{"formula": "Ag3Ni", "sg": "#194", "xc": "HSEsol", "density of states within about 0.2 eV of the Fermi energy [states/eV per atom]": 0.290}
{"formula": "NiRhV2", "sg": "#123", "xc": "LDA", "density of states within about 0.2 eV of the Fermi energy [states/eV per atom]": 1.166, "mean Fermi velocity ⟨v_F⟩ [10⁵ m/s]": 3.194}
{"formula": "C7H4BrNO", "sg": "#4", "case": "at p = 4 GPa", "xc": "evGW0@r²SCAN", "calculated E_g^dir [eV]": 4.863}
{"formula": "Pb2Zn3Te5", "sg": "R3m", "case": "at 3 GPa", "xc": "HSE06", "calculated E_g^dir [eV]": 1.489}
{"formula": "ZrSi5N8", "sg": "#216", "case": "lattice parameters set to GeSi5N8 values", "xc": "GLLB-SC", "hole effective mass (harmonic mean over directions) [m0]": 1.508}
{"formula": "As2SSe2", "sg": "#166", "case": "+1.2% axial strain in the [11-20] direction", "xc": "rev-vdW-DF2", "remark": "doubtful: the gap is so narrow that the bands may be inverted", "hole effective mass (harmonic mean over directions) [m0]": 0.176}
{"formula": "Pt4TaSe8Te2", "sg": "#156", "xc": "r²SCAN+D3(BJ)", "volume per atom [Å^3/atom]": 22.5}
{"formula": "CN", "sg": "#58", "case": "at p = 4 GPa", "xc": "HSE12s", "volume per atom [Å^3/atom]": 5.9}